DFT results

tricarbonyl(2,3-dimethylbutadiene)ruthenium adsorbed on W(110), with half a layer of O in threefold hollows (2×1), coverage 0.88 per nm², intact
functional: rev-vdW-DF2
remark: at best metastable, as a reacted form is lower in r2SCAN+rVV10
shortest interfacial C-W bond, adsorbate C to substrate W: 2.19 angstrom